Computed values

[PBEsol] InLiO in P4/mmm, tetragonal, -2.25% biaxial strain in (001), no Poisson relaxation: mean nearest-neighbor separation = 2.118 Å, distance from indium to the closest atom in its first coordination shell = 2.231 Å, distance from In to its farthest first-shell neighbor = 2.231 Å